| formula | space group | system | method | remark | result |
|---|---|---|---|---|---|
| a-InGaO (In:Ga = 1:2) | - | O atom (bonded to 1 In and 2 Ga; 2.46 Å from the defect) at an O vacancy holding one H (charge +1; as H on metal; the missing O was bonded to 3 Ga; nearest metals Ga at 1.6 Å, Ga at 2.8 Å, Ga at 2.9 Å, In at 3.1 Å and Ga at 3.5 Å) | DFT (r2SCAN) | such values missed their lab check; a learned potential made the glass | ¹⁷O quadrupolar coupling constant C_Q -6.11 MHz; EFG tensor asymmetry 0.54 |
| freestanding ZrO2 membrane with (110) faces and 6 cation layers, derived from the tetragonal P42/nmc polymorph | - | indices for (a, b, c) = (3.6, 3.6, 5.2) Å, substitutional NH on O sites, 1 per 26 Å² on each side | r2SCAN+rVV10 | not checked against measurements; the bare film is only metastable; it may have no barrier to the lower form; sensitive to the arrangement of H; only metastable | ionisation energy change ΔIE from the bare film (bulk band-edge reference, two-face average) -0.96 eV |
| ordered In0.5Al0.5P | P-4m2 | Br_P defect | hybrid DFT (HSE06) | - | nearest-neighbour Br–Al distance, charge state +2 2.69 Å; off-center displacement of Br (charge state +2) 0.02 Å; nearest-neighbour Br–Al distance, charge state 0 2.46 Å; off-center displacement of Br (charge state 0) 0.95 Å |
| Si3N4 on Si(001) | - | Si atom (bonded to 1 H at 1.56 Å and 3 Si at 2.30 to 2.37 Å; bonded to the added H; 2.7 Å into the Si from the interface) at interstitial H (charge +1; 2.2 Å into the Si from the interface) in a stack | HSE06 ΔSCF | atoms' shifts narrowly missed their lab check; one small model of the interface; the frozen core made Si's shifts 12% too large in test molecules | Si 2p chemical shift relative to the same atom in the absence of the defect 1.05 eV |
| O-covered Ir(111) at a coverage of 23.6 O atoms/nm², starting from the clean surface | - | removal of one surface atom as IrO2(g), 0.76 nm² supercell | RPBE//r2SCAN+rVV10 | not checked against measurements; a rebuilt layer, which a real surface needn't reach; an upper bound; r2SCAN+rVV10's magnetism here may be an artefact | energy cost of removal at the easiest site found, with any ligands abstracted from the surface 2.31 eV |
| O vacancy near the SiO2/Al0.25Ga0.75N interface, polar faces of Al0.25Ga0.75N | - | 2.6 Å into the a-SiO2 layer from interface 1 with the (0001) metal face of Al0.25Ga0.75N, bonded to 2 Si | DFT (r2SCAN) | one site in one model; the same calculation in HSE06 missed its lab check | E(+2/0) − EV, with EV of Al0.25Ga0.75N 0.81 eV |
| molecular O2 at an interstitial site in a-InGaZnO4 | - | - | hybrid DFT (HSE06) | a learned potential made the glass; not checked against measurements; it may sooner change its charge at most sites; a lower hop is often missed; one hop doesn't show how mobile it is; the sites that gave a value needn't be typical | standard deviation σ over sites neighbouring voids of the smallest energy barrier for O2 to reach another site in one jump in the 0 charge state 0.81 eV |
| bare Ge(100) slab with p(2×2) dimer buckling | - | C atom (in C6H18HfN3; bonded to 3 H and N; C-N 1.45 Å; one of 2 alike) of the adsorbed product of the step Hf(NMe2)3* → Hf(NMe2)2* + NMe2* (earlier: Hf(NMe2)4 dissociates at its bond to NMe2), at a coverage of 0.78/nm² | r2SCAN on r2SCAN+rVV10 geometries | the product may have lower forms | ground-state Bader charge of C 0.36 e; Bader charge of C with the core hole (hole charge included) -0.79 e; adsorbate Bader electron gain in the core-hole state (overstates charge transfer) 0.26; max–min spread in initial-state C 1s chemical shifts among like atoms 0.23 eV |